Within RPBE//r²SCAN+rVV10, the reaction O-Ta(NtBu)(NEt2)2* + H2O → O-Ta(NtBu)(NEt2)(OH)* + HNEt2 (co-reactant's ligand exchange; following O-H* + Ta(NtBu)(NEt2)3 → O-Ta(NtBu)(NEt2)2* + HNEt2; the grafted Ta is bonded to one O of the surface) on a-Ta2O5 with 4.7 OH/nm² (1.27 nm² cell) (remark: not checked against measurements; one patch of a glass that a learned potential made; the starting surface has a lower form) is found to have a pre-reaction adsorption energy, negative when bound of -0.39 eV, a ΔE_rxn from the separated reactants to the separated products of -1.00 eV, a ΔE_rxn from the separated reactants to the adsorbed products, prior to desorption of -0.76 eV and an energy cost of desorbing the gaseous product from the surface of -0.24 eV.